First-principles data

Q: What does HSE06 give for the (1 0 0) surface plane of tetragonal N₅Nb₄ in No. 87 (6.8 Å film) (remark: doubtful: it includes the strain energy of another functional's geometry)?
A: The surface formation energy is 1.91 J/m^2.

Q: What does r2SCAN give for the (0001) surface plane of hexagonal H₃O₃Tb in No. 176 (7.0 Å film)?
A: The surface formation energy is 0.48 J/m^2.

Q: What does optB86b-vdW give for the (1 1 0) surface plane of monoclinic BaCuSn in No. 12 (8.3 Å film) (remark: doubtful: it includes the strain energy of another functional's geometry)?
A: The surface formation energy is 0.91 J/m^2.

Task: estimate the GAM result for the (1 1 0) surface plane of triclinic Cl₆HgK₂Mn in No. 2 (7.2 Å film) (remark: not the ground state; doubtful: it includes the strain energy of another functional's geometry).
Answer: surface formation energy 0.06 J/m^2

Q: What does HSE06 give for the (101̄1) surface plane of trigonal La₂Pd₆Sn in No. 164 (7.7 Å film) (remark: doubtful: it includes the strain energy of another functional's geometry)?
A: The surface formation energy is 1.04 J/m^2.

Q: What does MEAM (force field) give for the (1 0 0) surface plane of tetragonal Fe₈Mn in No. 139 (8.4 Å film)?
A: The surface formation energy is 2.44 J/m^2.

Q: What does HSE06 give for the (0 1 0) surface plane of orthorhombic PSc₃ in No. 62 (4.1 Å film) (remark: doubtful: it includes the strain energy of another functional's geometry)?
A: The surface formation energy is 1.59 J/m^2.

Q: What does PBEsol give for the (0 1 0) surface plane of monoclinic NiSe₄V₂ in No. 12 (8.3 Å film)?
A: The surface formation energy is 0.77 J/m^2.

Q: What does HSE06 give for the (1 0 1) surface plane of tetragonal SnV₂ in No. 139 (6.1 Å film) (remark: doubtful: it includes the strain energy of another functional's geometry)?
A: The surface formation energy is 1.90 J/m^2.

Q: What does HSE06 give for the (010) surface of MgLa2PtO6 in P21/c (5.6 Å film)?
A: The surface formation energy is 1.49 J/m^2.

Task: estimate the PBEsol result for the (110) surface of Ti5CrRh4 in P4/mmm (4.2 Å film).
Answer: surface formation energy 2.15 J/m^2

Q: What does PBEsol give for the (1 1 0) surface plane of tetragonal AuNi₃Zn₂ in No. 123 (7.9 Å film)?
A: The surface formation energy is 1.70 J/m^2.